Simulation summary

## HfO2 in P42/nmc, -1.6% uniaxial strain along [110]
r2SCAN results
CBM effective mass: 0.91 m₀

## CdAl2O4 in Imma, +3% biaxial strain in the (001) plane
PBEsol results
CBM effective mass: 0.28 m₀

## 33R-SiC in R3m, +2.4% biaxial strain in the (10-10) plane
r2SCAN results
CBM effective mass: 0.48 m₀
experiment: unstrained SiC (6H, P63mc): electron mass = 0.61 m_e

## monoclinic C7H8S in P21
HSE06+D3(BJ) results
CBM effective mass: 1.28 m₀

## monoclinic C2H6Hg in P21/c
SCAN+rVV10 results
CBM effective mass: 0.85 m₀

## triclinic SrCaTi4O10 in P1
WC results
remark: doubtful
CBM effective mass: 1.25 m₀

## rhombohedral NaYSSe in R3m
PBEsol results
CBM effective mass: 0.51 m₀

## tetragonal BaAgPTe4 in I-4
r2SCAN results
CBM effective mass: 1.02 m₀